Calculated properties

Compound	Space group	System	Functional	Remark	Photoluminescence linewidth at 0 K for recombination of a valence-band hole with the defect in charge state -2 [eV]
monoclinic HfO2	P21/c, No. 14	H_i-H_i pair, net spin 1 μB at charge -1 and 0 μB at charge -2, in a metastable form at charge -2	DFT (r2SCAN)	one charge is never the lowest (negative U); the pair isn't bound at some charges; one vibration describes it poorly; the host also self-traps holes; such values missed their lab check	0.44